Computed values

At the r²SCAN level, a neutral Zn vacancy (7-fold site) in Ca3RhZn3 (P-1) (28-atom cell, from the pure elements) shows an energy of formation of 0.66 eV.